Calculated properties

| Compound | System | Theory | Remark | ¹⁷O C_Q [MHz] |
|---|---|---|---|---|
| indium zinc oxide (amorphous, 5 In per 1 Zn) | O atom (bonded to 3 In and 1 Zn; 3.07 Å from the defect) at an O vacancy holding two H (charge 0; as two H on metals; the missing O was bonded to 3 In; nearest metals In at 1.8 Å, In at 2.3 Å, In at 2.4 Å, In at 3.1 Å and In at 3.3 Å) | LAK on r2SCAN geometries | such values missed their lab check; a learned potential made the glass | 1.39 |